Calculated properties

r²SCAN with independent particles and HSE06's gap, at 589 nm predicts that BGGS (BaGa₂GeS₆) in P1 has a birefringence at 589 nm (if below the direct band gap) of 0.059 and a refractive index at 589 nm (for photon energies below the direct gap) of 2.40.

rev-vdW-DF2 predicts that Ti₂Ge in P6₃/mmc has a crystal density of 6.02 g/cc, an energy above the lowest-energy combination of other phases of 47 meV/atom and a total DOS at the Fermi energy of 0.26 per eV per atom.

isotropic Eliashberg theory in r²SCAN predicts that C40 TiSi2 in P6222 has an isotropic Eliashberg Tc (r2SCAN) of 0.1 K.

r2SCAN predicts that Lu4Hf3O12 in P-1 has a lattice thermal conductivity along the a axis at 300 K from the Boltzmann transport equation with r2SCAN of 3.34 W m-1 K-1, a κL along b at 300 K (r2SCAN, phonon BTE) of 3.04 W m-1 K-1, a phonon thermal conductivity along the c axis at 300 K from r2SCAN Boltzmann transport calculations of 2.68 W m-1 K-1, a phonon mean-free-path at a normalised accumulated thermal conductivity of 0.5 at 300 K (Peierls–Boltzmann equation, r²SCAN) of 39.2 nm, an isotopically pure average lattice thermal conductivity at 300 K (r2SCAN, BTE) of 3.12 W m-1 K-1 and a 4-phonon to total scattering rate ratio for heat-carrying modes (phonon BTE, r2SCAN, 300 K) of 15.5 %.

HSE06 gives ordered In₁.₅Al₀.₅O₃ in R3̄ a calculated direct gap Eg^dir of 3.49 eV.

r2SCAN predicts that Mg₂RhGe in P6₃/mmc has a K0 of 96 GPa.

r2SCAN predicts that SrZn₂O₃ in Pmn2₁ (temperature: 300) has a phonon thermal conductivity along the c axis at 300 K from r2SCAN Boltzmann transport calculations of 5.58 W m-1 K-1.

r²SCAN+rVV10 gives Y₂PdSe in Cmcm an a-axis plasma frequency of 3.63 eV, a ħω_p,b of 1.75 eV, a c-axis plasma frequency of 3.42 eV and a largest plasma energy ħω_p along any direction of 3.63 eV.